Simulation summary

We ran PET-OMat-S (machine-learned potential) on tetragonal aluminum lanthanum ruthenium germanide (AlLaRu2Ge2) (P4mm) (remark: without LO-TO splitting) and found that its top optical phonon is 264 cm-1. Experiment gives unstrained Y2O3 (Ia-3) a band gap of 5.6 eV (approximate). We ran mTASK on monoclinic Y2O3 (+1.5% [100] uniaxial strain) and found that its computed band gap is 6.05 eV. When TaNbN2 (Fmmm) is calculated with HSE06, the computed band gap is 0.00 eV. When Ga3AlPAs3 (Pmm2) (-1.5% biaxial strain in the (001) plane) is calculated with optB86b-vdW, the volume is 22.2 Å³/atom. We ran r2SCAN on orthorhombic CuPS (Pnma) and found that its volume is 17.3 Å³/atom. When tetragonal Ti-Mo-Pd compound Ti2MoPd (P4/mmm) is calculated with PET-MAD-S 1.6 (machine-learned potential), the bulk modulus is 157 GPa. When monoclinic GaBP2 (Cm) is calculated with PBEsol+D3, the computed band gap is 0.80 eV. We ran r²SCANh on rhombohedral Al2B3P4As (R3m) and found that its volume is 15.3 Å³/atom. We ran LDA on α-GeTe (uniaxial [1-100] strain of +1%, laterally clamped) and found that its energy relative to the unstrained cell is 0.884 meV/atom and its uniaxial stress, positive in tension is 1.065 GPa. We ran revPBE0 on Ga3NP2 (I-4m2) (-2% uniaxial strain along [001]) and found that its computed smallest direct gap is 1.940 eV. When rhombohedral Cd3S2Te (R3m) is calculated with PBEsol, the computed band gap is 0.00 eV. When monoclinic AgSeO3 (P21/m) (+4.5% (001) biaxial strain, out-of-plane dimension fixed) is calculated with PBEsol, the lowest optical phonon at the zone centre (negative if imaginary) is -234.9 cm⁻¹.